DFT results

- ordered NbW0.8Mo0.2 [P4/mmm]: optB88-vdW D(E) averaged from about 0.2 eV below to about 0.2 eV above EF 0.638 states/eV per atom
- MgPd6Ga [P4/mmm]: AM05 D(E) averaged from about 0.2 eV below to about 0.2 eV above EF 1.005 states/eV per atom
- RhZr3 [Pm-3n], on the lattice of Nb3Rh: DFT (LDA) D(E) averaged from about 0.2 eV below to about 0.2 eV above EF 0.941 states/eV per atom
- Zr4RuAlC2 [P-6m2]: WC D(E) averaged from about 0.2 eV below to about 0.2 eV above EF 0.623 states/eV per atom
- RuNb7 [Im-3m], +1.5% uniaxial strain along [001]: HISS D(E) averaged from about 0.2 eV below to about 0.2 eV above EF 0.928 states/eV per atom, E_strained − E_unstrained 2.123 meV atom⁻¹, uniaxial normal stress (compression negative) 2.841 GPa
- NiAs-type BiPt [P63/mmc]: AM05 D(E) averaged from about 0.2 eV below to about 0.2 eV above EF 0.466 states/eV per atom, mean carrier speed at the Fermi energy 8.963 10⁵ m/s
- IrBaF6 [R-3m]: AM05 D(E) averaged from about 0.2 eV below to about 0.2 eV above EF 0.943 states/eV per atom, spin polarisation near the Fermi level -96.41 %, highest spin magnetic moment among all atomic sites 0.679 μB
- KMn2H7 [Cmmm]: hybrid DFT (HSE06) D(E) averaged from about 0.2 eV below to about 0.2 eV above EF 0.055 states/eV per atom, spin polarisation near the Fermi level 99.93 %, highest spin magnetic moment among all atomic sites 3.557 μB
- CuIr2Ti3 [P-3m1]: r2SCAN+rVV10 D(E) averaged from about 0.2 eV below to about 0.2 eV above EF 0.713 states/eV per atom
- CuIrMoW [Pmm2], at 20 GPa: DFT (PBEsol) D(E) averaged from about 0.2 eV below to about 0.2 eV above EF 0.628 states/eV per atom, mean carrier speed at the Fermi energy 4.327 10⁵ m/s
- Ca2ZnSb2 [C2/m], -1% biaxial strain in the (010) plane: N12 D(E) averaged from about 0.2 eV below to about 0.2 eV above EF 0.223 states/eV per atom
- Nb2PdS6 [C2/m], at 2 GPa: rVV10 D(E) averaged from about 0.2 eV below to about 0.2 eV above EF 0.173 states/eV per atom
- K4PdP2 [R-3m]: rSCAN D(E) averaged from about 0.2 eV below to about 0.2 eV above EF 0.920 states/eV per atom
- Al2FeB2 [P4/mbm]: optB86b-vdW D(E) averaged from about 0.2 eV below to about 0.2 eV above EF 0.381 states/eV per atom, spin polarisation near the Fermi level 9.50 %, highest spin magnetic moment among all atomic sites 0.112 μB
- RhCo4 [I4/m], at 8 GPa: DFT (r2SCAN) D(E) averaged from about 0.2 eV below to about 0.2 eV above EF 0.818 states/eV per atom, spin polarisation near the Fermi level -66.40 %, highest spin magnetic moment among all atomic sites 1.947 μB
- PdNiCo2 [P21/m]: EV93 D(E) averaged from about 0.2 eV below to about 0.2 eV above EF 1.096 states/eV per atom, spin polarisation near the Fermi level -75.34 %, highest spin magnetic moment among all atomic sites 1.819 μB